DFT results

film of Ti5Si4(001) on magnesium tantalate (100) | r²SCAN+rVV10 (remark: this method failed a lab check: work of separation) | work of separation: 1.95 J/m²
Pna21 CdP2(100) on Fm-3m Cs2TeCl6(111), fit 2 | r²SCAN+rVV10 | work of separation: 0.264 J/m² | shortest distance across: 2.78 Å | interface dipole: 0.802 eV
film of tetragonal zirconia(001) on PZT 50/50 (110) [perovskite (100)] | r²SCAN+rVV10 | work of separation: 1.64 J/m² | shortest distance across: 1.91 Å | interface dipole: 1.11 eV
film of nickel disilicide (111) on BaAg5(0001), coincidence cell 2 | r²SCAN+rVV10 | work of separation: 1.94 J/m² | shortest distance across: 2.44 Å | contact potential: 0.636 eV
film of bismuth ferrite (11-20) on ceria(110) | r²SCAN+rVV10 | work of separation: 1.70 J/m² | shortest distance across: 2.19 Å | interface dipole: 0.0664 eV
film of copper zinc germanium sulfide (103) on Ba4Sb2O(101), coincidence cell 2 | r²SCAN+rVV10 | work of separation: 1.33 J/m² | shortest distance across: 2.60 Å | interface dipole: 2.79 eV
film of gallium arsenide (110) on tin dioxide (100) | r²SCAN+rVV10 | work of separation: 0.861 J/m² | shortest distance across: 1.87 Å | interface dipole: -0.912 eV
Pm-3m PrHg(111) on P63/mmc Zn(0001) | r²SCAN+rVV10 | work of separation: 1.65 J/m² | shortest distance across: 2.78 Å | contact potential: -0.341 eV
film of Sr2Ru3O10(100) on copper(110) | r²SCAN+rVV10 | work of separation: 1.83 J/m² | shortest distance across: 1.85 Å | contact potential: -0.368 eV
film of LaPd3(110) on cubic lanthanum oxide (110) | r²SCAN+rVV10 (remark: this method failed a lab check: work of separation) | work of separation: 1.76 J/m²
film of platinum silicide (101) on titanium disulfide (0001) | r²SCAN+rVV10 (remark: this method failed a lab check: work of separation) | work of separation: 0.977 J/m²
I-42d AgGaTe2(110) on Fd-3m La2Zr2O7(110) | r²SCAN+rVV10 | work of separation: 0.455 J/m² | shortest distance across: 1.85 Å | interface dipole: 1.18 eV
Pm-3m ZrRu(111) on I4/mmm WSi2(110) | r²SCAN+rVV10 | work of separation: 4.90 J/m² | shortest distance across: 2.37 Å | contact potential: -0.253 eV
film of SrTiN2(001) on gallium arsenide (100), coincidence cell 2 | r²SCAN+rVV10 | work of separation: 1.32 J/m² | shortest distance across: 1.93 Å | interface dipole: -2.57 eV
film of silver gallium telluride (110) on potassium trisulfide (010), coincidence cell 2 | r²SCAN+rVV10 | work of separation: 0.356 J/m² | shortest distance across: 2.32 Å | interface dipole: 1.85 eV
film of copper(I) bromide (110) on calcium fluoride (110) | r²SCAN+rVV10 | work of separation: 0.280 J/m² | shortest distance across: 2.08 Å | interface dipole: 1.60 eV